First-principles data

We ran GGA-PBEsol on TiNbCN (P3m1) and found that its lattice constant a is 2.962 Å, its lattice constant c is 5.527 Å, its density is 6.595 g/cm³, its mean distance to the nearest neighbour is 2.188 Å and its shortest distance between two atoms is 2.177 Å.

When Ni_Pt in PtAg (P6̄m2) (8.33% Ni-doped) is calculated with GGA-PBE, the lattice constant a is 2.797 Å, the lattice constant c is 4.803 Å, the mean distance from the doped site to its 12 nearest neighbours is 2.816 Å and the change in volume per atom is -1.121 %.

We ran GGA-PBE on ordered Sn₀.₂₅Ge₀.₃₇₅Si₀.₃₇₅ (P1) and found that its lattice constant a is 4.158 Å, its lattice constant b is 7.178 Å and its lattice constant c is 7.201 Å.

When Hg₅In₂Te₈ (I4̄m2) is calculated with GGA-PBEsol, the lattice constant a is 9.051 Å and the lattice constant c is 12.64 Å.